Computed values

r²SCAN+rVV10//rev-vdW-DF2 run on surface reaction SiH2N(C(CH3)(NCH3))(CH3)(ads) → SiHN(C(CH3)(NCH3))(CH3)(ads) + H(ads) on Cu(111) (remark: the same calculation in rev-vdW-DF2 missed its lab check) finished: activation barrier from the adsorbed reactant = 0.48 eV
optB88-vdW//rev-vdW-DF2 run on splitting of surface-bound CH2NH2 into surface-bound CH2 and NH2 on the Si-terminated (210) face of TiSi (b shortest, a longest) (remark: the same calculation in rev-vdW-DF2 missed its lab check) finished: activation barrier from the adsorbed reactant = 0.98 eV